## AlTiTaO6 (P312)
r²SCAN, of the electrons alone, at long wavelengths results
refractive index: 2.346
birefringence: 0.055

## PtBe2 (I4/mmm)
DFT-PBE results
magnetization M: 0.00 μB per atom

## sodium trioxovanadate(V) (NaVO3) (R3c)
r²SCAN, static, by perturbation theory results
static powder SHG coefficient: 22.87 pm/V
maximum static nonlinear optical coefficient d over all directions for parallel polarisations: 29.07 pm/V

## tin diiodide (SnI2) (Pmmn)
rev-vdW-DF2 results
mass per unit volume: 4.97 g cm⁻³
energy relative to competing phases: 34 meV/atom
measured: SnI2 (C2/m): density = 5.285 g/cm³